Computed values

GGA-PBE gives HfTi3S8 [No. 164] a density of states within about 0.4 eV of the Fermi level of 0.172 states/eV per atom. GGA-PBE gives Ca2PbSnO6 [No. 12] a formation energy of -1.96 eV/atom.